Calculated properties

We ran HSE06 on aluminum on the indium site with added hydrogen near the interface of a-HfO2 on a-In3GaZn2O8 (3.3 Å into the a-In3GaZn2O8 from interface 1) (remark: one site in one model) and found that its net magnetic moment (spin only) in charge state +1 is 0.00 μB. We ran HSE06 on an O vacancy with added H near the interface of amorphous Al2O3 on β-Ga2O3(-201) (1.1 Å into the β-Ga2O3 from interface 1) (remark: one site in one model; the passivant doesn't stay bonded at the defect; its depth differs with its charge) and found that its net magnetic moment (spin only) in charge state +3 is 0.00 μB, its H–O bond length, the shortest bond of the H atom, in charge state +3 is 1.068 Å and its intrinsic atomic orbital charge, H atom, q = +3 is 0.37 e. When a Si vacancy near the interface of Si3N4 on Si(001) (9.3 Å into the Si from interface 2, at a site bonded to 4 Si) is calculated with HSE06 (remark: one site in one model), the net magnetic moment (spin only) in charge state 0 is 0.00 μB and the minimum Si–Si distance across the vacancy (q = 0) is 2.91 Å. When Ge on Se's site in free-standing monolayer GeSe (puckered) is calculated with HSE06 (remark: the same atoms are lower as another defect; such sites, shapes and spins missed their lab check), the net spin magnetic moment (q = +2) is 0.0 μB, the net spin magnetic moment (q = +1) is 1 μB, the net spin magnetic moment (q = 0) is 0.0 μB, the net spin magnetic moment (q = -1) is 1 μB and the net spin magnetic moment (q = -2) is 0.0 μB. When SH on P's site in free-standing monolayer phosphorene is calculated with HSE06 (remark: such sites, shapes and spins missed their lab check), the net spin magnetic moment (q = 0) is 0.0 μB. We ran HSE06 on near-interface V_O, monoclinic HfO2(001) on amorphous SiO2 (within a-SiO2, 4.6 Å beyond interface 2, first shell of 2 Si) (remark: one site in one model) and found that its net magnetic moment (spin only) in charge state +1 is 1 μB, its minimum Si–Si distance across the vacancy (q = +1) is 2.82 Å and its largest Hirshfeld atomic magnetic moment, on Si, in charge state +1 is 0.29 μB. When an O-vacancy complex with 2 N in place of 2 neighboring O, near the interface between amorphous Al2O3 and the amorphous InGaZnO4 beneath it (0.2 Å into the a-InGaZnO4 from interface 1) is calculated with HSE06 (remark: one site in one model), the net magnetic moment (spin only) in charge state -1 is 1 μB and the largest Hirshfeld atomic magnetic moment, on Ga, in charge state -1 is 0.32 μB. We ran HSE06 on interstitial H atom in the vicinity of the a-Al2O3/a-InGaZn4O7 interface (1.5 Å deep in the amorphous Al2O3 measured from interface #2, number of bonds: 1 to O for charge +1 e, 2 to Al for charge -1 e) (remark: one site in one model) and found that its net magnetic moment (spin only) in charge state -1 is 0.00 μB, its H–Al bond length, the shortest bond of the H atom, in charge state -1 is 1.612 Å and its intrinsic atomic orbital charge, H atom, q = -1 is -0.26 e.